DFT results

DD-PBE0 on HSE06 geometries run on monoclinic ZrO2 (P21/c), Ag on Zr's site, charge -2, spin 1/2, about C1 symmetry, nucleus: Zr with 7 O at 1.97 to 2.28 Å, 3.84 Å from the atom with the most spin (remark: hardly checked against measurements for such a metal; the isotropic part is numerically unsure by about 3 MHz; the isotropic part lacks core polarization) finished: isotropic ⁹¹Zr HFCC = -5.10 MHz